DFT results

ωB97M-V//ωB97X-D3(BJ) gives gaseous Zr(SiH3)4 (name: tetrakis(silyl)zirconium) a Zr 4d character of the excess-electron orbital in the relaxed anion of 90 %, a H 1s character of the excess-electron orbital in the relaxed anion of 6 % and a r.m.s. radius of the attached electron's orbital in the geometry-optimised anion of 1.7 Å. ωB97M-V//ωB97X-D3(BJ) predicts that gaseous ZrF4 (name: zirconium tetrafluoride) has a Zr 4d character of the excess-electron orbital in the relaxed anion of 58 %, a Zr 5s character of the excess-electron orbital in the relaxed anion of 33 %, a F 2p character of the excess-electron orbital in the relaxed anion of 6 % and a r.m.s. radius of the attached electron's orbital in the geometry-optimised anion of 1.8 Å. ωB97M-V//ωB97X-D3(BJ) predicts that gaseous ZrCl3(OiPr) (name: trichloro(isopropoxo)zirconium) has a Zr 4d character of the excess-electron orbital in the relaxed anion of 69 %, a Zr 5s character of the excess-electron orbital in the relaxed anion of 13 %, a Cl 3p character of the excess-electron orbital in the relaxed anion of 10 %, a fraction of the relaxed anion's excess-electron orbital outside the occupied free-atom shells of 7 % and a r.m.s. radius of the attached electron's orbital in the geometry-optimised anion of 1.7 Å. ωB97M-V//ωB97X-D3(BJ) predicts that gaseous ZrCpBr3 (name: tribromo(cyclopentadienyl)zirconium) has a Zr 4d character of the excess-electron orbital in the relaxed anion of 63 %, a Br 4p character of the excess-electron orbital in the relaxed anion of 16 %, a C 2p character of the excess-electron orbital in the relaxed anion of 13 %, a fraction of the relaxed anion's excess-electron orbital outside the occupied free-atom shells of 8 % and a r.m.s. radius of the attached electron's orbital in the geometry-optimised anion of 1.9 Å. ωB97M-V//ωB97X-D3(BJ) predicts that gaseous Zr(OEt)4 (name: tetraethoxozirconium) (remark: the ion is at best metastable) has a Zr 4d character of the excess-electron orbital in the relaxed anion of 61 %, a Zr 5s character of the excess-electron orbital in the relaxed anion of 29 %, an O 2p character of the excess-electron orbital in the relaxed anion of 5 % and a r.m.s. radius of the attached electron's orbital in the geometry-optimised anion of 2.0 Å. ωB97M-V//ωB97X-D3(BJ) gives gaseous ZrCl2(NMe2)2 (name: dichlorobis(dimethylamido)zirconium) a Zr 4d character of the excess-electron orbital in the relaxed anion of 77 %, a Zr 5s character of the excess-electron orbital in the relaxed anion of 10 %, a Cl 3p character of the excess-electron orbital in the relaxed anion of 5 %, a fraction of the relaxed anion's excess-electron orbital outside the occupied free-atom shells of 4 % and a r.m.s. radius of the attached electron's orbital in the geometry-optimised anion of 1.7 Å. ωB97M-V//ωB97X-D3(BJ) gives gaseous Zr(CF3)(OMe)3 (name: trimethoxo(trifluoromethyl)zirconium) a Zr 4d character of the excess-electron orbital in the relaxed anion of 67 %, a Zr 5s character of the excess-electron orbital in the relaxed anion of 23 %, an O 2p character of the excess-electron orbital in the relaxed anion of 4 % and a r.m.s. radius of the attached electron's orbital in the geometry-optimised anion of 1.8 Å. ωB97M-V//ωB97X-D3(BJ) predicts that gaseous ZrF (name: zirconium monofluoride) has a Zr 4d character of the excess-electron orbital in the relaxed anion of 93 % and a r.m.s. radius of the attached electron's orbital in the geometry-optimised anion of 1.5 Å. ωB97M-V//ωB97X-D3(BJ) gives gaseous Zr(SiMe3)Cl3 (name: trichloro(trimethylsilyl)zirconium) a Zr 4d character of the excess-electron orbital in the relaxed anion of 78 %, a Cl 3p character of the excess-electron orbital in the relaxed anion of 10 %, a fraction of the relaxed anion's excess-electron orbital outside the occupied free-atom shells of 7 % and a r.m.s. radius of the attached electron's orbital in the geometry-optimised anion of 1.7 Å. ωB97M-V//ωB97X-D3(BJ) predicts that gaseous Zr(NCO)(OMe)3 (name: (isocyanato)trimethoxozirconium) has a Zr 4d character of the excess-electron orbital in the relaxed anion of 62 %, a Zr 5s character of the excess-electron orbital in the relaxed anion of 28 %, an O 2p character of the excess-electron orbital in the relaxed anion of 5 % and a r.m.s. radius of the attached electron's orbital in the geometry-optimised anion of 1.9 Å. ωB97M-V//ωB97X-D3(BJ) gives gaseous ZrMeF3 (name: trifluoro(methyl)zirconium) a Zr 4d character of the excess-electron orbital in the relaxed anion of 63 %, a Zr 5s character of the excess-electron orbital in the relaxed anion of 26 %, a F 2p character of the excess-electron orbital in the relaxed anion of 4 %, a fraction of the relaxed anion's excess-electron orbital outside the occupied free-atom shells of 5 % and a r.m.s. radius of the attached electron's orbital in the geometry-optimised anion of 1.8 Å. ωB97M-V//ωB97X-D3(BJ) predicts that gaseous Zr(NEtMe)4 (name: tetrakis(ethylmethylamido)zirconium (TEMAZ)) (remark: more diffuse functions might bind the anion more; the ion is at best metastable) has a Zr 4d character of the excess-electron orbital in the relaxed anion of 81 %, a Zr 5s character of the excess-electron orbital in the relaxed anion of 7 % and a r.m.s. radius of the attached electron's orbital in the geometry-optimised anion of 1.8 Å. ωB97M-V//ωB97X-D3(BJ) gives gaseous Zr(MeCp)2(OMe) (name: methoxobis(methylcyclopentadienyl)zirconium) (remark: more diffuse functions might bind the anion more) a Zr 4d character of the excess-electron orbital in the relaxed anion of 64 %, a C 2p character of the excess-electron orbital in the relaxed anion of 20 %, a Zr 5s character of the excess-electron orbital in the relaxed anion of 11 % and a r.m.s. radius of the attached electron's orbital in the geometry-optimised anion of 2.1 Å. ωB97M-V//ωB97X-D3(BJ) predicts that gaseous Zr(OtBu)4 (name: tetrakis(tert-butoxo)zirconium) (remark: the ion is at best metastable) has a Zr 4d character of the excess-electron orbital in the relaxed anion of 64 %, a Zr 5s character of the excess-electron orbital in the relaxed anion of 28 %, an O 2p character of the excess-electron orbital in the relaxed anion of 5 % and a r.m.s. radius of the attached electron's orbital in the geometry-optimised anion of 1.8 Å. ωB97M-V//ωB97X-D3(BJ) gives gaseous Zr(NH2)2(NMe2) (name: diamido(dimethylamido)zirconium) a Zr 4d character of the excess-electron orbital in the relaxed anion of 46 %, a Zr 5s character of the excess-electron orbital in the relaxed anion of 40 %, a fraction of the relaxed anion's excess-electron orbital outside the occupied free-atom shells of 10 % and a r.m.s. radius of the attached electron's orbital in the geometry-optimised anion of 2.5 Å. ωB97M-V//ωB97X-D3(BJ) gives gaseous ZrCl4(NH3) (name: amminetetrachlorozirconium) a Zr 4d character of the excess-electron orbital in the relaxed anion of 73 %, a Cl 3p character of the excess-electron orbital in the relaxed anion of 14 %, a fraction of the relaxed anion's excess-electron orbital outside the occupied free-atom shells of 9 % and a r.m.s. radius of the attached electron's orbital in the geometry-optimised anion of 1.6 Å. ωB97M-V//ωB97X-D3(BJ) gives gaseous ZrCl3I (name: trichloroiodozirconium) a Zr 4d character of the excess-electron orbital in the relaxed anion of 70 %, a Cl 3p character of the excess-electron orbital in the relaxed anion of 11 %, an I 5p character of the excess-electron orbital in the relaxed anion of 6 %, a Zr 5s character of the excess-electron orbital in the relaxed anion of 4 %, a fraction of the relaxed anion's excess-electron orbital outside the occupied free-atom shells of 9 % and a r.m.s. radius of the attached electron's orbital in the geometry-optimised anion of 1.7 Å. ωB97M-V//ωB97X-D3(BJ) predicts that gaseous Zr(MeCp)Me (name: methyl(methylcyclopentadienyl)zirconium) (remark: a ground state's spin is unsure) has a Zr 4d character of the excess-electron orbital in the relaxed anion of 82 %, a C 2p character of the excess-electron orbital in the relaxed anion of 12 % and a r.m.s. radius of the attached electron's orbital in the geometry-optimised anion of 1.9 Å. ωB97M-V//ωB97X-D3(BJ) gives gaseous Zr(O)H2 (name: dihydridooxozirconium) a Zr 4d character of the excess-electron orbital in the relaxed anion of 52 %, a Zr 5s character of the excess-electron orbital in the relaxed anion of 29 %, a fraction of the relaxed anion's excess-electron orbital outside the occupied free-atom shells of 17 % and a r.m.s. radius of the attached electron's orbital in the geometry-optimised anion of 1.9 Å. ωB97M-V//ωB97X-D3(BJ) gives gaseous ZrCpMe (name: (cyclopentadienyl)(methyl)zirconium) (remark: a ground state's spin is unsure) a Zr 4d character of the excess-electron orbital in the relaxed anion of 83 %, a C 2p character of the excess-electron orbital in the relaxed anion of 12 % and a r.m.s. radius of the attached electron's orbital in the geometry-optimised anion of 1.8 Å. ωB97M-V//ωB97X-D3(BJ) gives gaseous ZrCl2(OiPr) (name: dichloro(isopropoxo)zirconium) a Zr 4d character of the excess-electron orbital in the relaxed anion of 59 %, a Zr 5s character of the excess-electron orbital in the relaxed anion of 37 % and a r.m.s. radius of the attached electron's orbital in the geometry-optimised anion of 2.0 Å. ωB97M-V//ωB97X-D3(BJ) predicts that gaseous ZrCl3(OAc) (name: (acetato)trichlorozirconium) has a Zr 4d character of the excess-electron orbital in the relaxed anion of 73 %, a Cl 3p character of the excess-electron orbital in the relaxed anion of 9 %, a Zr 5s character of the excess-electron orbital in the relaxed anion of 6 %, a C 2p character of the excess-electron orbital in the relaxed anion of 4 %, a fraction of the relaxed anion's excess-electron orbital outside the occupied free-atom shells of 8 % and a r.m.s. radius of the attached electron's orbital in the geometry-optimised anion of 1.7 Å. ωB97M-V//ωB97X-D3(BJ) predicts that gaseous ZrCl3(NC4H8) (name: trichloro(pyrrolidino)zirconium) has a Zr 4d character of the excess-electron orbital in the relaxed anion of 74 %, a Cl 3p character of the excess-electron orbital in the relaxed anion of 10 %, a Zr 5s character of the excess-electron orbital in the relaxed anion of 8 %, a fraction of the relaxed anion's excess-electron orbital outside the occupied free-atom shells of 7 % and a r.m.s. radius of the attached electron's orbital in the geometry-optimised anion of 1.7 Å. ωB97M-V//ωB97X-D3(BJ) predicts that gaseous Zr(allyl)Cl3 (name: (allyl)trichlorozirconium) has a Zr 4d character of the excess-electron orbital in the relaxed anion of 50 %, a C 2p character of the excess-electron orbital in the relaxed anion of 25 %, a Cl 3p character of the excess-electron orbital in the relaxed anion of 12 %, a H 1s character of the excess-electron orbital in the relaxed anion of 4 %, a fraction of the relaxed anion's excess-electron orbital outside the occupied free-atom shells of 8 % and a r.m.s. radius of the attached electron's orbital in the geometry-optimised anion of 1.9 Å.